Computed values

Calculations on the gas-phase electron-impact dissociative ionization e + AlCl₂(OH) → AlCl(OH)⁺ + Cl + 2e with r²SCAN-D4//ωB97X-D3(BJ) (remark: not checked against measurements) yield a thermodynamic threshold (T = 0 K) of 12.63 eV.
Calculations on a freestanding polar orthorhombic (Pmn2_1) HfO₂ (011) slab with 5 cation layers (indexed on a 3.4 × 5.1 × 3.8 Å cell, in-plane lattice relaxed, with areas as cut, bare, faces named by its polarization as cut) with r²SCAN+rVV10 (remark: not checked against measurements; the film left that phase as it relaxed, and what it became depends on the search) yield a lower principal in-plane strain from the bulk's lattice (positive if tensile) of -3.24 %, a higher principal in-plane strain from the bulk's lattice (positive if tensile) of 1.76 % and an energy gained by relaxing the in-plane lattice of 38.6 meV per cation.
With r²SCAN+rVV10, we obtain for the band of the bend of NH bonded to two Si (one mode per cell) at the reacting site before the step N-MoF5* + NH3 → N-MoF4(NH2)* + HF (earlier: MoF6 binds at N-H and loses F as HF; one surface proton had also moved) on β-Si₃N₄(0001) with surface densities of 6.0 nm⁻² for NH₂ and 6.0 nm⁻² for NH (cell covering 1.5 square nanometres) (remark: such values missed their lab check in r2SCAN+rVV10) an ω_harm of 1227 1/cm and a ν̃_harm with H replaced by ²H of 1025 1/cm.
With r²SCAN, we obtain for an O atom (bonded to 1 In, 1 Ga and 2 Zn; 3.61 Å from the defect) at interstitial H (charge +1; as a hydroxyl; nearest metals Ga at 2.4 Å, In at 2.6 Å, Ga at 2.8 Å, Ga at 2.9 Å and Zn at 3.0 Å) in amorphous InGaZnO₄ (remark: such values missed their lab check; a learned potential made the glass; includes a lasting rearrangement of the glass) a ¹⁷O quadrupole coupling C_Q (eQV_zz/h) of 2.31 MHz and an electric-field-gradient (EFG) asymmetry η of 0.64.